First-principles data

DFT-r2SCAN gives SrAlSbO4 (space group P21/c, #14) an E_form of -2.60 eV per atom.